Pt2NiIn in P4/mmm; r2SCAN meta-GGA; theoretical E_gap 0.00 eV
Cs2Rb6KF in P1; r2SCAN meta-GGA; theoretical E_gap 0.00 eV
Ba3AcMn2O8 in Amm2; r2SCAN+U; theoretical E_gap 0.00 eV
Bi4SnS7 in Cm; HSE06 hybrid DFT; theoretical E_gap 0.74 eV